Computed values

crystal  symmetry  case  method  computed VBM–CBM gap [eV]
(110)-oriented Y3Au2Zn surface  P4/mmm, No. 123  film thickness 10.1 Å  MGGAC  0.00
GaSF  R3m, No. 160  two-dimensional structure, 2L  DFT (LDA)  0.15
Ir5Al6  Immm  -  DFT-HSE06  0.00
CsAuF6  R-3m  (11-20) surface, 12.1 Å film  DFT-HSE06  4.58
(100)-oriented Ti4Mo surface  I4/m, No. 87  film thickness 10.7 Å  DFT-HSE06  0.00
Cs2SnZn2Te4  C2/m, No. 12  -  DFT-HSE06  1.01
(001)-oriented ZnVO3 surface  P-1, No. 2  film thickness 10.0 Å  r²SCAN+rVV10  0.93
W2Ga2Al7  -  (010) film, about 12 Å thick (on the ordered crystal's own axes), with Pb for the outermost Ga  DFT-HSE06  0.00